Computed values

| compound | symmetry | method | remark | result | experiment |
|---|---|---|---|---|---|
| interface between Nb and Si (110) | - | r2SCAN with HSE06 band edges | - | n-type barrier height 0.323 eV; p-type barrier height 0.796 eV | Nb on Si: Schottky barrier for electrons 0.59 eV (n-type Si, contact is silicide formed by reaction of the metal), Schottky barrier for holes 0.41 eV (p-type Si) |
| cubic AcH₂ (110)/cubic NaBr (110) junction | - | r2SCAN+rVV10 | - | minimum atom–atom distance between film and substrate 2.60 Å; dipole-induced potential shift at the interface -0.645 eV | - |
| single-layer WSe₂ supported on 1T-TaS₂ | - | r2SCAN+rVV10 | - | unrelaxed work of separation W_sep 0.353 J m-2; interfacial separation d_int 3.20 Å; work function Φ of the contact 5.20 eV; change in vacuum level upon adsorption of the 2D material -0.193 eV | - |
| Ta2Ni2RuSi | Cmcm | r2SCAN | the crystal is unstable | energy liberated by reaction with solid Al 2.60 eV per Al atom | - |
| film of rhombohedral KNdTe₂ (101̄1) on tetragonal Cu₂HgSiTe₄ (110) | - | r2SCAN+rVV10 with HSE06 band edges | 4f levels left out | valence band offset ΔEv (positive if lower in Cu₂HgSiTe₄) -0.202 eV; conduction band offset ΔEc (positive if lower in Cu₂HgSiTe₄) 0.693 eV | - |
| single-layer GaSe supported on Sc (0001) | - | r2SCAN+rVV10 | the sheet didn't stay whole | unrelaxed work of separation W_sep 4.68 J m-2; work function Φ of the contact 3.69 eV; change in vacuum level upon adsorption of the 2D material 1.18 eV | - |
| Zn₀.₄₃₇₅Cd₀.₅₆₂₅Te/MgSe heterostructure, (001) orientation, at the in-plane lattice constant of GaSb | - | HSE06 with spin–orbit coupling | - | conduction band offset ΔEc (positive if lower in Zn₀.₄₃₇₅Cd₀.₅₆₂₅Te) 0.195 eV; valence band offset ΔEv (positive if lower in MgSe) 1.69 eV; computed energy gap of Zn₀.₄₃₇₅Cd₀.₅₆₂₅Te 1.48 eV; computed energy gap of MgSe 3.36 eV | - |
| rock-salt MgO (100) covered by WC-type MoP (101̄1) | - | r2SCAN+rVV10 with HSE06 band edges | this method failed a lab check: a barrier's change between two metals on one substrate | n-type barrier height 3.36 eV; p-type barrier height 3.33 eV | - |